Computed values

HSE06+D3 run on GaSeF in R3m, at 6 GPa finished: mean atomic volume = 18.7 Å³ per atom